Relaxed structures from a DFT study of the etch step (*Si)3CH + H2O(g) → (*Si)2CH2 + *Si(OH) (H2O breaking the C-Si back bond) on 4H-SiC(000-1), with one H on each top C atom

They can include metastable forms, forms that only their symmetry keeps from distorting, and reference structures, such as a clean host or a free molecule. Many lattices were held, and may come from another functional. Learned potentials proposed many of the starting structures, and made any amorphous part.

A slab (48 C, 26 H, 1 O and 48 Si atoms), relaxed in r2SCAN+rVV10 with the first 36 atoms held:
123
Lattice="10.6518 0 0 -5.3259 9.2248 0 0 0 27.5" pbc="T T F"
H 0 0 6
H 5.326 0 6
H 2.663 1.537 6
H 7.989 1.537 6
H 0 3.075 6
H 5.326 3.075 6
H -2.663 4.612 6
H 2.663 4.612 6
H 0 6.15 6
H 5.326 6.15 6
H -2.663 7.687 6
H 2.663 7.687 6
Si 0 0 7.491
Si 5.326 0 7.491
Si 2.663 1.537 7.491
Si 7.989 1.537 7.491
Si 0 3.075 7.491
Si 5.326 3.075 7.491
Si -2.663 4.612 7.491
Si 2.663 4.612 7.491
Si 0 6.15 7.491
Si 5.326 6.15 7.491
Si -2.663 7.687 7.491
Si 2.663 7.687 7.491
C 3.551 0 8.114
C 8.877 0 8.114
C 0.888 1.537 8.114
C 6.214 1.537 8.114
C -1.775 3.075 8.114
C 3.551 3.075 8.114
C 0.888 4.612 8.114
C 6.213 4.612 8.114
C -1.775 6.15 8.114
C 3.551 6.15 8.114
C -4.438 7.687 8.114
C 0.888 7.687 8.114
Si 3.551 0 10.005
Si 8.876 0 10.005
Si 0.888 1.537 10.005
Si 6.213 1.537 10.005
Si -1.775 3.075 10.005
Si 3.551 3.075 10.005
Si 0.888 4.612 10.005
Si 6.214 4.612 10.005
Si -1.775 6.149 10.005
Si 3.551 6.15 10.005
Si -4.438 7.687 10.005
Si 0.888 7.687 10.005
C 0 0 10.638
C 5.326 0 10.638
C 2.663 1.537 10.638
C 7.989 1.538 10.639
C 0 3.075 10.638
C 5.326 3.075 10.639
C -2.663 4.612 10.639
C 2.663 4.612 10.64
C 0 6.15 10.639
C 5.326 6.149 10.639
C -2.663 7.687 10.64
C 2.663 7.687 10.638
Si 0 0.001 12.521
Si 5.326 0 12.522
Si 2.663 1.537 12.522
Si 7.989 1.538 12.523
Si 0 3.075 12.522
Si 5.326 3.075 12.523
Si -2.663 4.612 12.523
Si 2.663 4.612 12.523
Si 0 6.15 12.522
Si 5.326 6.149 12.523
Si -2.663 7.687 12.523
Si 2.662 7.687 12.522
C 1.775 0 13.153
C 7.101 0 13.153
C -0.888 1.537 13.153
C 4.438 1.537 13.15
C 1.776 3.075 13.153
C 7.101 3.075 13.154
C -0.887 4.612 13.15
C 4.439 4.613 13.156
C -3.551 6.149 13.156
C 1.775 6.15 13.153
C -0.888 7.687 13.153
C 4.438 7.688 13.15
Si 1.776 0.001 15.044
Si 7.101 0.001 15.044
Si -0.888 1.538 15.044
Si 4.438 1.537 15.039
Si 1.775 3.075 15.044
Si 7.102 3.073 15.047
Si -0.886 4.612 15.039
Si 4.435 4.609 15.047
Si 1.775 6.15 15.044
Si -3.546 6.151 15.048
Si -0.886 7.688 15.044
Si 4.436 7.691 15.038
C 0 -0.001 15.638
C 5.326 0.001 15.639
C 2.664 1.538 15.638
C 7.99 1.537 15.641
C 0 3.075 15.638
C 5.325 3.072 15.641
C -2.66 4.612 15.641
C 2.661 4.612 15.642
C -0.001 6.149 15.639
C 5.325 6.151 15.642
C -2.662 7.689 15.642
C 2.664 7.687 15.639
H 5.325 0.006 16.742
H 10.649 -0.001 16.741
H 2.668 1.539 16.741
H 7.987 1.541 16.744
H 5.312 3.04 16.743
H -0.004 3.078 16.741
H -2.627 4.6 16.743
H 2.66 4.609 16.745
H -0.002 6.146 16.742
H 5.294 6.196 16.745
H -2.657 7.692 16.745
H 2.665 7.689 16.742
H 6.156 4.714 17.847
O 6.251 4.348 18.734
H 6.146 5.104 19.32

A slab (48 C, 26 H, 1 O and 48 Si atoms), relaxed in r2SCAN+rVV10 with the first 36 atoms held:
123
Lattice="10.6518 0 0 -5.3259 9.2248 0 0 0 27.5" pbc="T T F"
H 0 0 6
H 5.326 0 6
H 2.663 1.537 6
H 7.989 1.537 6
H 0 3.075 6
H 5.326 3.075 6
H -2.663 4.612 6
H 2.663 4.612 6
H 0 6.15 6
H 5.326 6.15 6
H -2.663 7.687 6
H 2.663 7.687 6
Si 0 0 7.491
Si 5.326 0 7.491
Si 2.663 1.537 7.491
Si 7.989 1.537 7.491
Si 0 3.075 7.491
Si 5.326 3.075 7.491
Si -2.663 4.612 7.491
Si 2.663 4.612 7.491
Si 0 6.15 7.491
Si 5.326 6.15 7.491
Si -2.663 7.687 7.491
Si 2.663 7.687 7.491
C 3.551 0 8.114
C 8.877 0 8.114
C 0.888 1.537 8.114
C 6.214 1.537 8.114
C -1.775 3.075 8.114
C 3.551 3.075 8.114
C 0.888 4.612 8.114
C 6.213 4.612 8.114
C -1.775 6.15 8.114
C 3.551 6.15 8.114
C -4.438 7.687 8.114
C 0.888 7.687 8.114
Si 3.551 0 10.005
Si 8.877 0 10.005
Si 0.888 1.537 10.005
Si 6.213 1.537 10.005
Si -1.776 3.075 10.005
Si 3.551 3.075 10.005
Si 0.888 4.612 10.005
Si 6.214 4.612 10.005
Si -1.775 6.15 10.005
Si 3.551 6.15 10.005
Si -4.438 7.687 10.005
Si 0.888 7.687 10.005
C 0 0 10.639
C 5.326 0 10.639
C 2.663 1.537 10.639
C 7.989 1.537 10.639
C 0 3.075 10.639
C 5.326 3.075 10.639
C -2.663 4.612 10.639
C 2.663 4.612 10.638
C 0 6.149 10.639
C 5.326 6.15 10.639
C -2.663 7.687 10.639
C 2.663 7.687 10.639
Si 0 -0.001 12.522
Si 5.325 0 12.522
Si 2.663 1.537 12.522
Si 7.988 1.537 12.522
Si 0 3.075 12.522
Si 5.325 3.075 12.523
Si -2.664 4.612 12.523
Si 2.663 4.613 12.521
Si 5.326 6.15 12.522
Si 0 6.15 12.523
Si -2.663 7.687 12.522
Si 2.663 7.687 12.523
C 1.775 0 13.153
C 7.101 0 13.153
C -0.888 1.537 13.152
C 4.438 1.537 13.152
C 1.775 3.075 13.151
C 7.101 3.075 13.153
C -0.888 4.611 13.156
C 4.438 4.613 13.153
C 1.775 6.15 13.153
C -3.551 6.15 13.152
C -0.888 7.687 13.152
C 4.438 7.687 13.153
Si 1.776 -0.001 15.045
Si 7.1 -0.001 15.044
Si 4.438 1.537 15.044
Si 9.762 1.535 15.041
Si 1.779 3.076 15.04
Si 7.1 3.076 15.044
Si -0.889 4.617 15.046
Si 4.438 4.613 15.044
Si -3.551 6.151 15.042
Si 1.774 6.15 15.044
Si -0.888 7.687 15.044
Si 4.438 7.687 15.044
C 0 0.001 15.641
C 5.325 0 15.64
C 2.663 1.538 15.639
C 7.988 1.538 15.64
C 0.001 3.073 15.64
C 5.325 3.075 15.639
C 2.662 4.613 15.64
C 7.987 4.613 15.642
C 5.326 6.15 15.639
C 0 6.152 15.642
C -2.663 7.687 15.639
C 2.662 7.688 15.639
H -0.001 0.001 16.744
H 2.664 1.539 16.742
H 7.987 1.535 16.743
H 0.036 3.035 16.743
H 5.323 3.076 16.742
H 2.659 4.613 16.743
H 7.966 4.629 16.745
H 5.329 6.15 16.742
H 0.004 6.167 16.745
H -2.66 7.681 16.742
H 2.66 7.685 16.742
H -0.002 9.222 16.743
H -0.815 4.339 17.999
O -0.865 4.783 18.854
H -0.896 4.063 19.492

A slab (48 C, 26 H, 1 O and 48 Si atoms), relaxed in r2SCAN+rVV10 with the first 36 atoms held:
123
Lattice="10.6518 0 0 -5.3259 9.2248 0 0 0 27.5" pbc="T T F"
H 0 0 6
H 5.326 0 6
H 2.663 1.537 6
H 7.989 1.537 6
H 0 3.075 6
H 5.326 3.075 6
H -2.663 4.612 6
H 2.663 4.612 6
H 0 6.15 6
H 5.326 6.15 6
H -2.663 7.687 6
H 2.663 7.687 6
Si 0 0 7.491
Si 5.326 0 7.491
Si 2.663 1.537 7.491
Si 7.989 1.537 7.491
Si 0 3.075 7.491
Si 5.326 3.075 7.491
Si -2.663 4.612 7.491
Si 2.663 4.612 7.491
Si 0 6.15 7.491
Si 5.326 6.15 7.491
Si -2.663 7.687 7.491
Si 2.663 7.687 7.491
C 3.551 0 8.114
C 8.877 0 8.114
C 0.888 1.537 8.114
C 6.214 1.537 8.114
C -1.775 3.075 8.114
C 3.551 3.075 8.114
C 0.888 4.612 8.114
C 6.213 4.612 8.114
C -1.775 6.15 8.114
C 3.551 6.15 8.114
C -4.438 7.687 8.114
C 0.888 7.687 8.114
Si 3.551 0 10.005
Si 8.877 0 10.005
Si 0.888 1.537 10.005
Si 6.214 1.537 10.005
Si -1.775 3.075 10.005
Si 3.55 3.075 10.005
Si 0.888 4.612 10.005
Si 6.214 4.612 10.005
Si 3.551 6.15 10.005
Si -1.775 6.15 10.005
Si -4.438 7.687 10.005
Si 0.888 7.687 10.005
C 0 0 10.639
C 5.326 0 10.638
C 2.663 1.537 10.639
C 7.989 1.538 10.639
C 0 3.075 10.639
C 5.326 3.075 10.639
C -2.663 4.612 10.639
C 2.663 4.612 10.639
C 0 6.15 10.639
C 5.326 6.15 10.639
C -2.663 7.688 10.639
C 2.663 7.687 10.639
Si 0 0 12.522
Si 5.326 0 12.521
Si 2.663 1.537 12.522
Si 7.989 1.537 12.522
Si 0 3.074 12.522
Si 5.326 3.075 12.523
Si -2.663 4.613 12.522
Si 2.663 4.612 12.522
Si 5.325 6.15 12.522
Si 0.001 6.15 12.522
Si -2.662 7.688 12.522
Si 2.663 7.687 12.522
C 1.775 0 13.152
C 7.101 0 13.151
C -0.887 1.537 13.152
C 4.439 1.537 13.151
C 1.775 3.075 13.152
C 7.102 3.076 13.155
C -0.887 4.612 13.152
C 4.438 4.612 13.153
C -3.551 6.15 13.152
C 1.775 6.15 13.152
C -0.887 7.687 13.153
C 4.439 7.687 13.152
Si 1.775 0.001 15.043
Si 7.101 0 15.041
Si 4.439 1.536 15.042
Si 9.763 1.536 15.043
Si 1.776 3.075 15.043
Si 7.099 3.07 15.045
Si -0.884 4.613 15.04
Si 4.438 4.611 15.044
Si -3.552 6.153 15.04
Si 1.776 6.15 15.043
Si -0.887 7.689 15.044
Si 4.438 7.688 15.044
C 0 0 15.64
C 5.327 0 15.638
C 2.663 1.538 15.638
C 7.99 1.535 15.64
C -0.001 3.074 15.638
C 5.324 3.074 15.642
C -2.662 4.614 15.64
C 2.663 4.612 15.639
C 0 6.15 15.639
C 5.326 6.149 15.639
C -2.663 7.687 15.638
C 2.663 7.688 15.638
H 5.332 0.008 16.741
H 10.648 0.004 16.743
H 2.666 1.538 16.741
H 7.982 1.517 16.743
H 0.001 3.073 16.742
H 5.307 3.061 16.745
H 2.664 4.611 16.742
H -2.639 4.659 16.743
H 0.003 6.151 16.742
H 5.326 6.15 16.742
H -2.664 7.69 16.741
H 2.661 7.691 16.741
H 7.251 3.323 18.04
O 7.01 2.88 18.861
H 7.721 3.102 19.47

A slab (48 C, 26 H, 1 O and 48 Si atoms), relaxed in r2SCAN+rVV10 with the first 36 atoms held:
123
Lattice="10.6518 0 0 -5.3259 9.2248 0 0 0 27.5" pbc="T T F"
H 0 0 6
H 5.326 0 6
H 2.663 1.537 6
H 7.989 1.537 6
H 0 3.075 6
H 5.326 3.075 6
H -2.663 4.612 6
H 2.663 4.612 6
H 0 6.15 6
H 5.326 6.15 6
H -2.663 7.687 6
H 2.663 7.687 6
Si 0 0 7.491
Si 5.326 0 7.491
Si 2.663 1.537 7.491
Si 7.989 1.537 7.491
Si 0 3.075 7.491
Si 5.326 3.075 7.491
Si -2.663 4.612 7.491
Si 2.663 4.612 7.491
Si 0 6.15 7.491
Si 5.326 6.15 7.491
Si -2.663 7.687 7.491
Si 2.663 7.687 7.491
C 3.551 0 8.114
C 8.877 0 8.114
C 0.888 1.537 8.114
C 6.214 1.537 8.114
C -1.775 3.075 8.114
C 3.551 3.075 8.114
C 0.888 4.612 8.114
C 6.213 4.612 8.114
C -1.775 6.15 8.114
C 3.551 6.15 8.114
C -4.438 7.687 8.114
C 0.888 7.687 8.114
Si 3.551 0 10.004
Si 8.877 0 10.005
Si 0.888 1.537 10.005
Si 6.214 1.537 10.005
Si -1.775 3.075 10.005
Si 3.551 3.075 10.005
Si 0.888 4.612 10.005
Si 6.214 4.612 10.005
Si -1.775 6.15 10.005
Si 3.551 6.15 10.004
Si -4.438 7.688 10.005
Si 0.888 7.687 10.005
C 0 0 10.64
C 5.326 0 10.638
C 2.663 1.537 10.638
C 7.989 1.538 10.639
C 0 3.075 10.639
C 5.326 3.075 10.639
C -2.663 4.612 10.639
C 2.663 4.613 10.638
C 0 6.15 10.639
C 5.326 6.15 10.638
C -2.663 7.687 10.638
C 2.663 7.687 10.639
Si 0 0 12.523
Si 5.325 -0.001 12.521
Si 2.663 1.537 12.521
Si 7.989 1.538 12.522
Si 0 3.075 12.522
Si 5.326 3.075 12.523
Si -2.662 4.613 12.523
Si 2.663 4.613 12.521
Si 0 6.149 12.522
Si 5.326 6.15 12.521
Si -2.663 7.688 12.521
Si 2.664 7.686 12.521
C 7.101 -0.001 13.15
C 1.777 3.075 13.149
C -3.551 6.15 13.15
C 1.775 0 13.153
C -0.888 1.538 13.155
C 4.438 1.537 13.153
C 7.102 3.074 13.155
C -0.887 4.612 13.153
C 4.439 4.612 13.153
C 1.775 6.15 13.153
C -0.888 7.687 13.152
C 4.439 7.687 13.154
Si 1.776 0 15.043
Si -0.883 1.536 15.047
Si 4.438 1.537 15.043
Si 1.777 3.075 15.038
Si 7.099 3.078 15.047
Si -0.886 4.614 15.045
Si 4.438 4.613 15.043
Si 1.774 6.149 15.044
Si -3.551 6.151 15.039
Si -0.888 7.686 15.043
Si 4.439 7.687 15.045
Si 1.773 9.221 15.036
C 5.327 -0.001 15.637
C 2.663 1.538 15.638
C 7.988 1.535 15.641
C 0.003 3.076 15.639
C 5.325 3.075 15.641
C -2.663 4.615 15.639
C 2.662 4.612 15.638
C 0 6.15 15.641
C 5.327 6.149 15.64
C -2.663 7.687 15.638
C 2.663 7.688 15.638
C -5.325 9.224 15.643
H 0.005 0.001 16.746
H 2.658 1.542 16.741
H 7.963 1.481 16.743
H 0.04 3.084 16.741
H 5.321 3.077 16.745
H -2.664 4.647 16.741
H 2.657 4.608 16.741
H -0.004 6.143 16.744
H 5.334 6.146 16.743
H -2.664 7.683 16.741
H 2.66 7.691 16.742
H 0.001 9.22 16.74
H 8.819 2.93 17.827
O -1.587 3.225 18.712
H 8.35 2.915 19.276
